First-principles data

*RuO(C<sub>6</sub>H<sub>6</sub>) → *Ru(C<sub>6</sub>H<sub>6</sub>) + *O over Ru(0001); harmonic transition-state theory on rev-vdW-DF2 (remark: this method missed its lab check on barriers); log10 of the forward rate coefficient in s⁻¹ at 200 °C 9.7; log10 of the forward rate coefficient in s⁻¹ at 300 °C 10.4; log10 of the forward rate coefficient in s⁻¹ at 400 °C 10.9; log10 of the reverse reaction rate per site in s⁻¹ at unit coverages and 300 °C 5.5
the reaction RhF3* → RhF2* + F* on Rh(111); harmonic transition-state theory on r2SCAN+rVV10//rev-vdW-DF2 (remark: the same calculation in rev-vdW-DF2 missed its lab check on barriers; the saddle is mainly another motion than the bond's breaking; the slab's lower magnetic state isn't used); log10 of the forward rate coefficient in s⁻¹ at 200 °C 7.7; log10 of the forward rate coefficient in s⁻¹ at 300 °C 8.5; log10 of the forward rate coefficient in s⁻¹ at 400 °C 9.1; log10 of the reverse reaction rate per site in s⁻¹ at unit coverages and 300 °C 6.8